[HSE12s+SOC] Ta2MoSe4Te2 (P3m1): mean density of states in a window of roughly ±0.2 eV centred on EF = 0.408 states/eV per atom
[DFT-LDA] InAl2PSb2 (Cm): atomic volume = 27.1 Å³/atom
[DFT (PBEsol)] Mg2ZnTe3 (Immm): mean density of states in a window of roughly ±0.2 eV centred on EF = 0.283 states/eV per atom
[MACE-MPA-0 (machine-learned potential)] Li2TlAsI6 (R-3): atomic volume = 39.7 Å³/atom
[DFT (PBEsol)] Sr3PbO4 (Pm-3m): harmonic average of the effective mass of holes over crystal directions = 0.161 mₑ, G_VRH = 54.39 GPa, isotropic Young's modulus in the Voigt–Reuss–Hill (VRH) scheme = 137.3 GPa, elastic modulus C11 = 185.1 GPa, elastic modulus C12 = 52.03 GPa
[WC] LaTlS2 (R-3m): harmonic average of the effective mass of holes over crystal directions = 0.423 mₑ
[DSH] CsMg4SbAs2 (P4/mmm): calculated Eg^dir = 1.810 eV
[DFT-LDA] NiMn2TiO6 (R3): net magnetic moment μ = 0.37 Bohr magnetons per atom
[r2SCAN meta-GGA] Ag2HgGeS2Te2 (Aem2): CBM effective mass = 0.07 mₑ
[r2SCAN meta-GGA] Ag3Hg2F7 (I4/mmm), pressure: 16 GPa: length of lattice vector a = 4.157 angstrom, unit-cell edge length c = 18.30 angstrom, crystal density = 9.008 g cm⁻³, average nearest-neighbor distance ⟨dNN⟩ = 2.180 angstrom, average distance from the Hg site to its 6 nearest neighbors = 2.222 angstrom
[PET-OMat-S (machine-learned potential)] ZrAgZn2 (Fm-3m): atomic volume = 17.0 Å³/atom
[rVV10] La2SnBr2 (R-3m), (0001) plane strained biaxially by +2%, remaining dimensions unchanged: E_strain = 6.777 meV per atom, avg. in-plane stress (+ = tension) = 1.445 GPa
[HSEsol] Al3Ga5C6 (Pm): calculated electronic band gap = 1.46 eV
[LAK] La4PTe2S (P2/m) (remark: doubtful: it includes the strain energy of another functional's geometry): E_f = -1.95 eV/atom
[r2SCAN+D3(BJ)] SbAsTe3 (C2/m): atomic volume = 30.7 Å³/atom
[DFT (PBEsol)] Ga2SSe2 (Immm): calculated electronic band gap = 0.00 eV
[DFT (PBEsol)] HgZn3S2Se2 (R3m) (remark: doubtful: the gap is so narrow that the bands may be inverted): harmonic average of the effective mass of holes over crystal directions = 0.159 mₑ
[PBEsol+DMFT] Hf3NiP (Cmcm): calculated electronic band gap = 0.00 eV
[DFT (PBEsol)] GdNiSi (I41md): atomic volume = 17.9 Å³/atom
[DFT-LDA] V2TiReS8 (Pmm2) (remark: doubtful: it includes the strain energy of another functional's geometry): E_f = -1.17 eV/atom
[r2SCAN+D3(BJ)] C8H20Cu2I2N4S4 (P-1), pressure: 2 GPa: longest I–neighbour distance in the first coordination sphere = 2.631 angstrom, change in cell volume = -10.25 %
[PET-OMat-S (machine-learned potential)] MnCo4In3 (R-3m), +1% biaxial strain in the (0001) plane: E_strain = 2.419 meV per atom, avg. in-plane stress (+ = tension) = 2.658 GPa
[SevenNet-0+D3(BJ) (machine-learned potential)] ordered GaAs0.2Sb0.8 (I-4): lowest zone-center optical phonon frequency (negative if imaginary) = 63.11 1/cm
[HSE06+D3(BJ)] AsOF (P21/c): E_f = -1.65 eV/atom
[rVV10] C22H15I2O6P (P1) (remark: without LO-TO splitting): highest optical phonon frequency at Γ = 3168 1/cm
[PBEsol+DMFT] Rh7Co (I4/mmm): largest persistent d-electron local moment in the paramagnet = 0.996 Bohr magnetons, largest unscreened (instantaneous) d-shell local moment = 1.734 Bohr magnetons, quasiparticle mass enhancement = 1.531
[MACE-MPA-0+D3(BJ) (machine-learned potential)] COSe (R3m): elastic modulus C11 = 10.47 GPa, elastic modulus C12 = 8.22 GPa, elastic modulus C13 = 5.16 GPa, elastic modulus C33 = 21.50 GPa, elastic modulus C44 = 1.61 GPa
[DFT (PBEsol)] Ce2CuRuSi2 (P-4m2), (001) plane strained biaxially by +1.5%, remaining dimensions unchanged: net magnetic moment μ = 0.27 Bohr magnetons per atom
[r2SCAN meta-GGA] Ti8P2Sb5As (Fmm2): calculated electronic band gap = 0.00 eV
[HSE06 hybrid DFT] Co4PtNi (Pmm2): atomic volume = 12.5 Å³/atom
[DFT (PBEsol)] TaGe (Immm): E_f = -0.28 eV/atom
[r2SCAN meta-GGA] Hf4Ru5Zn (P4/mmm): atomic volume = 16.2 Å³/atom